Calculated properties

Within LAK on r2SCAN geometries, an O atom (bonded to 1 In, 2 Ga and 1 Zn; 2.82 Å from the defect) at an O vacancy (charge +2; the missing O was bonded to 2 In, 1 Ga and 1 Zn; nearest metals In at 2.3 Å, Zn at 2.4 Å, In at 2.4 Å, Ga at 2.7 Å and Zn at 3.2 Å) in amorphous InGaZnO$_{4}$ cooled from the melt at 3 K/ps (remark: such values missed their lab check; a learned potential made the glass) is found to have an oxygen-17 quadrupolar coupling C_Q of -3.39 MHz.